{"formula": "TaNb14Ir", "sg": "Cmmm", "xc": "r²SCAN+SOC", "DOS near EF (about ±0.4 eV) [states/eV per atom]": 1.135}
{"formula": "BaSrTiS4", "sg": "P21/m", "xc": "PBEsol+DMFT", "largest persistent d-electron local moment in the paramagnet [Bohr magnetons]": 0.000, "maximum equal-time d-shell moment [Bohr magnetons]": 1.452}
{"formula": "CdSr3CaO5", "sg": "Cm", "xc": "PBEsol", "me* [m₀]": 0.37}
{"formula": "Cs2BaCd2Te4 (010) surface", "sg": "C2/m", "case": "4.7 Å thick film", "xc": "PBEsol+D3(BJ)", "ionization potential [eV]": 3.93}
{"formula": "CaGa2Al (001) surface", "sg": "Pnma", "case": "5.6 Å thick film", "xc": "HISS", "DOS near EF (about ±0.2 eV) [states/eV per atom]": 0.253}
{"formula": "PbVO3Cl (001) surface", "sg": "Pnma", "case": "10.7 Å thick film", "xc": "r2SCAN", "average distance from each atom to its closest neighbor [Å]": 2.038, "film thickness t from the outermost nuclear positions [Å]": 10.53, "shortest interatomic contact [Å]": 1.588}
{"formula": "IrCuO4", "sg": "I4_1md", "xc": "HSE06", "theoretical VBM–CBM gap [eV]": 0.00}
{"formula": "Al2Te2ClI", "sg": "Cm", "case": "Hg_Al defect (next to 1 Cl), site fraction 1/12", "xc": "LDA", "remark": "doubtful: it includes the strain energy of another functional's geometry", "substitution energy E_sub [eV]": 2.59}
{"formula": "InAlS2", "sg": "Pnma", "case": "neutral Al-on-In antisite, 32-atom cell", "xc": "B3LYP", "theoretical largest eigenvalue gap in the neighborhood of the Fermi level [eV]": 1.849, "theoretical HOMO-LUMO gap [eV]": 1.849}
{"formula": "Hf2ZrN2", "sg": "R3m", "xc": "r2SCAN", "DOS near EF (about ±0.4 eV) [states/eV per atom]": 0.570}
{"formula": "BaSr2CaSe4", "sg": "P2/m", "case": "Te_Se defect (next to 2 Ba, 1 Ca and 3 Sr), site fraction 1/16", "xc": "PBEsol", "substitution energy E_sub [eV]": 0.88}
{"formula": "Cu2In3", "sg": "P-3m1", "case": "V_In^0 defect (6-fold site), 30-atom simulation cell", "xc": "r2SCAN", "mean radial displacement of the defect's first coordination shell (positive outward) [Å]": -0.018, "max. displacement of host atoms [Å]": 0.171}